First-principles data

SnCoTi (Pnma, No. 62), (100)-oriented surface, film thickness 12.4 Å
functional: r2SCAN+rVV10
surface energy γ: 1.9 J/m²

Al2NP (P3m1, No. 156), neutral N vacancy (VN) (site 2 of 2), 32 atoms per supercell
functional: r2SCAN meta-GGA
maximum atom-resolved spin moment: 0.041 μ_B